First-principles data

Task: estimate the HSE06 hybrid DFT result for ZrSiC₂ [No. 26] (remark: doubtful: it includes the strain energy of another functional's geometry).
Answer: E_form -0.18 eV per atom

Task: estimate the HSE06+D3(BJ) result for C6H8In2O4 [P-1] (remark: doubtful: it includes the strain energy of another functional's geometry).
Answer: E_form -0.48 eV per atom

Task: estimate the DFT-LDA result for VRhPtPd [No. 99] (remark: doubtful: it includes the strain energy of another functional's geometry).
Answer: E_form -0.33 eV per atom

Task: estimate the DFT (PBEsol) result for Mg₃S₂Se [No. 115].
Answer: E_form -1.34 eV per atom